Simulation summary

zinc-blende BAs, substitutional Sb on the B site, charge state +2 / r2SCAN / off-centre shift of antimony relative to the lattice site: 0.01 Å
zinc-blende BP (F4̄3m), substitutional Sb on the B site, charge state +2 / r2SCAN / off-centre shift of antimony relative to the lattice site: 0.01 Å
beta-Si₃N₄, substitutional Sb on the Si site, charge state -1, Sb relaxed off-center, resembling an interstitial–vacancy pair / r2SCAN / off-centre shift of antimony relative to the lattice site: 1.70 Å
rutile GeO2 (P42/mnm), Sb on Ge's site, charge +1 / r2SCAN / off-centre shift of antimony relative to the lattice site: 0.00 Å